{"compound": "RbAgI2", "space_group": "I-4m2", "method": "SevenNet-0 (machine-learned potential)", "lowest optical phonon at the zone centre (negative if imaginary) [cm⁻¹]": 30.63}
{"compound": "YLa2Sb2", "space_group": "P4/mbm", "method": "vdW-DF-cx", "remark": "doubtful: it includes the strain energy of another functional's geometry", "formation energy [eV/atom]": -1.05}
{"compound": "PtRuTa2", "space_group": "I4/mmm", "system": "Mo-for-Ru substitution (Mo_Ru), on 1 of 8 sublattice sites", "method": "r²SCAN+rVV10", "substitution energy [eV]": 1.18}
{"compound": "Bi2MnMgS4Cl2", "space_group": "C2/m", "system": "(010) face, slab thickness = 5.7 Å", "method": "GGA-PBEsol", "remark": "not the ground state", "largest spin moment on one atom [μB]": 3.860}